Within r²SCAN+rVV10, the band of the Si-H stretch of SiH bonded to three Si (mixed with the Ge-H stretch of GeH3 bonded to Si; 2 modes per cell) at the reacting site before the step GeH3* → GeH* + H2(g) (at two bonded surface atoms (Si-GeH3 and Si-H)) on H/Si(110) (H-capped everywhere but the reacting site) (in-plane cell area of 1.3 nm²) is found to have a mean bond distance of the stretching bonds of 1.492 angstrom, a longitudinal Cartesian force constant between the bonded atoms of 16.0 eV/Å² and a contrib. of named motion to band of 75 %. Within rev-vdW-DF2, the band of the Si-O stretch of OH bonded to Si (mixed with the motion of the slab's own bonds; 3 modes per cell) on a-SiO2 terminated by OH at an areal density of 4.1 nm⁻² (in-plane cell area of 1.5 nm²) (remark: one small patch, and a learned potential made the glass) is found to have a mean bond distance of the stretching bonds of 1.640 angstrom.